GLLB-SC run on AsB3O6 (C2) (remark: doubtful) finished: hole eff. mass (directional harmonic avg.) = 4.308 mₑ
DFT-PBE run on LaYAlGaO6 (R3), +1.5% biaxial strain in the (0001) plane finished: hole eff. mass (directional harmonic avg.) = 1.120 mₑ, strain-induced change in total energy = 5.831 meV/atom, average in-plane normal stress (+ tensile, − compressive) = 5.654 GPa
DFT-PBEsol run on cubic SrF2 (Fm-3m), -0.8% biaxial strain in the (110) plane (remark: doubtful) finished: hole eff. mass (directional harmonic avg.) = 2.086 mₑ
r2SCAN+rVV10 run on TlSbO₃ (R3̄) finished: hole eff. mass (directional harmonic avg.) = 0.819 mₑ
DFT-PBEsol run on wurtzite magnesium telluride finished: hole eff. mass (directional harmonic avg.) = 0.441 mₑ
DFT-PBEsol run on SnGeCO (R3m) finished: hole eff. mass (directional harmonic avg.) = 0.541 mₑ
RPBE run on Hf₃TiO₈ (Cmmm) (remark: doubtful) finished: hole eff. mass (directional harmonic avg.) = 0.712 mₑ
DFT-PBEsol run on cubic strontium titanate (remark: doubtful) finished: hole eff. mass (directional harmonic avg.) = 1.126 mₑ
DFT-r2SCAN run on Na₂Mg₂CS (P4mm), -1.5% biaxial strain in the (001) plane (remark: doubtful) finished: hole eff. mass (directional harmonic avg.) = 1.905 mₑ
DFT (LDA) run on NaLaSn2O6 (Fm-3m), at 5 GPa (remark: doubtful) finished: hole eff. mass (directional harmonic avg.) = 1.127 mₑ
DFT-PBEsol run on PbHgZnS₃ (P3m1) finished: hole eff. mass (directional harmonic avg.) = 0.420 mₑ
DFT-PBE run on cubic barium titanate (Pm3̄m), +1% uniaxial strain along [001] (remark: doubtful) finished: hole eff. mass (directional harmonic avg.) = 1.190 mₑ
PBEsol+D3(BJ) run on Al₃As₂Sb (P3m1), +1.5% biaxial strain in the (10-10) plane, other dimensions held finished: hole eff. mass (directional harmonic avg.) = 0.204 mₑ
DFT-PBEsol run on Ba₂ZrTiO₆ (P4/mmm), +1% uniaxial strain along [001] (remark: doubtful) finished: hole eff. mass (directional harmonic avg.) = 1.254 mₑ
PBE+D3(BJ) run on W₂Se₃S (Cm), +3% biaxial strain in the (100) plane, other dimensions held finished: hole eff. mass (directional harmonic avg.) = 0.701 mₑ, strain-induced change in total energy = 25.48 meV/atom, average in-plane normal stress (+ tensile, − compressive) = 6.739 GPa
DFT-PBE run on KNaBi2O6 (R3) (remark: doubtful) finished: hole eff. mass (directional harmonic avg.) = 6.014 mₑ
DFT-PBE run on KInS2 (R-3m), -0.75% biaxial strain in the (0001) plane finished: hole eff. mass (directional harmonic avg.) = 0.669 mₑ
GLLB-SC run on GeBiSb₃Te₇ (P3m1) finished: hole eff. mass (directional harmonic avg.) = 0.050 mₑ
PBEsol+SOC run on fluorite CdF2 (Fm-3m), -1.5% uniaxial strain along [110] (remark: doubtful) finished: hole eff. mass (directional harmonic avg.) = 2.793 mₑ
DFT-PBE run on CdP₂ (cadmium diphosphide) (I4₁22), +4.5% shear strain between [110] and [001] finished: hole eff. mass (directional harmonic avg.) = 0.546 mₑ
optB88-vdW run on HfGe₃O₈ (P2) (remark: doubtful) finished: hole eff. mass (directional harmonic avg.) = 1.950 mₑ
DFT-r2SCAN run on WMoS₂Se₂, nanosheet, +2.25% biaxial strain in its plane finished: hole eff. mass (directional harmonic avg.) = 1.953 mₑ, strain-induced change in total energy = 14.75 meV/atom, average in-plane stress σ2D (+ tensile, − compressive) = 3.404 N/m
DFT-PBE run on La₂ScAl₃O₉ (P3̄m1), on the lattice of La2YAl3O9 finished: hole eff. mass (directional harmonic avg.) = 0.829 mₑ
DFT (LDA) run on Sb2SeTe2, sheet, +1.5% biaxial strain in its plane finished: hole eff. mass (directional harmonic avg.) = 0.460 mₑ, strain-induced change in total energy = 3.611 meV/atom, average in-plane stress σ2D (+ tensile, − compressive) = 1.256 N/m